DFT results

Formula & System & Functional & Remark & Result \\
\hline
the reaction CH2CHCH2* + O* → CH2CHCH* + OH* on Rh(211) & - & harmonic transition-state theory on r2SCAN+rVV10//rev-vdW-DF2 & the same calculation in rev-vdW-DF2 missed its lab check on barriers; the slab's lower magnetic state isn't used & log10 of the forward rate coefficient in s⁻¹ per surface site at 200 °C, for unit coverages of the reactants -2.9; log10 of the forward rate coefficient in s⁻¹ per surface site at 300 °C, for unit coverages of the reactants -0.3; log10 of the forward rate coefficient in s⁻¹ per surface site at 400 °C, for unit coverages of the reactants 1.6; log₁₀(k_−1/s⁻¹), reverse step, per site with θ = 1 for each reacting adsorbate, T = 300 °C 0.3 \\
pristine ruthenium (0001) substrate & surface Ru atom (bonded to 9 Ru, and to N and C of the adsorbate; 0.1 Å below the adsorbate-free surface's top heavy atom; one of 2 alike) beside intact adsorbed 1,3-dimethylimidazol-2-ylidene, areal coverage of 0.99 per square nanometer & r2SCAN on r2SCAN+rVV10 geometries & - & ground-state q_Bader(Ru) 0.18 e; Bader charge of Ru with the core hole (hole charge included) -0.13 e \\
CH₃OH(ads) → CH₃O(ads) + H(ads) on Mo(110) at a F precoverage of 10.7 nm⁻² & lateral cell area: 1.12 nm² & harmonic transition-state theory on rev-vdW-DF2 & this method missed its lab check on clean surfaces' barriers; the layer has a lower arrangement that the search missed; the barrier may be too high, as the path starts above the reactants' lowest state; counts from the reactant's rearranged layer; the top may be too high, as its layer is in a higher form than the reactant's; any barrier to entering the layer is left out & log10 of the reactive uptake coefficient at 300 °C, excluding site blocking by the layer -0.6 \\
wz-AlN with a cation-site Sc concentration of 8.33% & film orientation (0001), -1% biaxial strain, Al₄₄Sc₄N₄₈ simulation cell, one quasi-random structure & r2SCAN & the same calculation in r2SCAN+rVV10 missed its lab check & kt² 6.6 % \\